First-principles data

[LDA+SOC] cubic Cl6GeKLi [F-43m, no. 216] (remark: doubtful): directional harmonic mean hole mass ⟨1/m_h*⟩⁻¹ = 1.094 m0
[PBEsol] BaSrCdMoO6 [F-43m] (remark: doubtful): directional harmonic mean hole mass ⟨1/m_h*⟩⁻¹ = 0.641 m0
[HSE06] tetragonal BeMgTe4Zn2 [P-42m, no. 111]: directional harmonic mean hole mass ⟨1/m_h*⟩⁻¹ = 0.431 m0, isotropic shear modulus μ (Hill approximation) = 23.21 GPa, Hill-averaged Young's modulus = 60.12 GPa, largest normal-mode wavenumber at the simulation cell's Brillouin-zone center = 415.1 cm-1, enthalpy of mixing ΔH_mix from the P-43m end members BeZn3Te4 and BeMg3Te4 = 10.36 meV/atom, VRH Poisson's ratio = 0.295
[PBEsol] CsLuTeSe [R3m] (remark: doubtful): directional harmonic mean hole mass ⟨1/m_h*⟩⁻¹ = 0.370 m0
[r2SCAN+D3(BJ)] LiNbO3-type magnesium metatitanate: directional harmonic mean hole mass ⟨1/m_h*⟩⁻¹ = 1.980 m0
[r2SCAN+D3(BJ)] trigonal Mo2S8Zr [P-3m1, no. 164]: directional harmonic mean hole mass ⟨1/m_h*⟩⁻¹ = 0.715 m0
[AM05] triclinic Ag2PbS3SeSi [P1, no. 1]: directional harmonic mean hole mass ⟨1/m_h*⟩⁻¹ = 0.582 m0
[PBEsol] KBaSb [P4/nmm] (remark: doubtful): directional harmonic mean hole mass ⟨1/m_h*⟩⁻¹ = 0.959 m0
[LAK] rhombohedral BaI6K2Sr [R3, no. 146]: directional harmonic mean hole mass ⟨1/m_h*⟩⁻¹ = 1.111 m0
[BEEF-vdW] rhombohedral CdPb3S4 [R-3m, no. 166]: directional harmonic mean hole mass ⟨1/m_h*⟩⁻¹ = 0.364 m0
[LDA] orthorhombic ordered In0.8Al0.2P [Imm2, no. 44]: directional harmonic mean hole mass ⟨1/m_h*⟩⁻¹ = 0.176 m0
[WC] tetragonal AlH5Rb2 [P4/mmm, no. 123]: directional harmonic mean hole mass ⟨1/m_h*⟩⁻¹ = 0.891 m0
[r2SCAN] orthorhombic CuNa2O2Rb [Pnnm, no. 58] (remark: doubtful): directional harmonic mean hole mass ⟨1/m_h*⟩⁻¹ = 4.999 m0
[r2SCAN] rhombohedral Ce2O6PdZn [R-3, no. 148] (remark: doubtful: the gap is so narrow that the bands may be inverted): directional harmonic mean hole mass ⟨1/m_h*⟩⁻¹ = 1.441 m0
[rev-vdW-DF2] CsRb2LaI6 [R3] (remark: doubtful): directional harmonic mean hole mass ⟨1/m_h*⟩⁻¹ = 1.231 m0
[GLLB-SC] trigonal CdPb2S2Se [P-3m1, no. 164]: directional harmonic mean hole mass ⟨1/m_h*⟩⁻¹ = 0.525 m0
[r2SCAN-L] orthorhombic Ba3SSe2 [Immm, no. 71]: directional harmonic mean hole mass ⟨1/m_h*⟩⁻¹ = 0.594 m0
[r2SCAN] Cu2AgAl3O6 [C2/m] (remark: doubtful: two programs disagree under PBEsol): directional harmonic mean hole mass ⟨1/m_h*⟩⁻¹ = 3.981 m0
[r2SCAN+rVV10] Ca4AsSe2Cl [I4/mmm] (remark: doubtful): directional harmonic mean hole mass ⟨1/m_h*⟩⁻¹ = 0.650 m0
[AM05] orthorhombic ordered Zn0.25Cd0.75Te [Pmm2, no. 25]: directional harmonic mean hole mass ⟨1/m_h*⟩⁻¹ = 0.172 m0
[r2SCAN] monoclinic InN6ScY4 [Pm, no. 6]: directional harmonic mean hole mass ⟨1/m_h*⟩⁻¹ = 0.446 m0, largest normal-mode wavenumber at the simulation cell's Brillouin-zone center = 611.0 cm-1, enthalpy of mixing ΔH_mix from the P2/m end members Sc5InN6 and Y5InN6 = 31.16 meV/atom
[r2SCAN] monoclinic Ag3AuCsRbSb2 [Cm, no. 8]: directional harmonic mean hole mass ⟨1/m_h*⟩⁻¹ = 0.354 m0
[PBEsol] monoclinic S3SeTe2Zn6 [C2, no. 5]: directional harmonic mean hole mass ⟨1/m_h*⟩⁻¹ = 0.271 m0, isotropic shear modulus μ (Hill approximation) = 28.99 GPa, Hill-averaged Young's modulus = 75.63 GPa, largest normal-mode wavenumber at the simulation cell's Brillouin-zone center = 294.2 cm-1, enthalpy of mixing ΔH_mix from the P-4m2 end members Zn2STe and Zn2SSe = 3.290 meV/atom, VRH Poisson's ratio = 0.304
[PBEsol] monoclinic Br2I2ORbTa [C2, no. 5] (remark: doubtful): directional harmonic mean hole mass ⟨1/m_h*⟩⁻¹ = 0.746 m0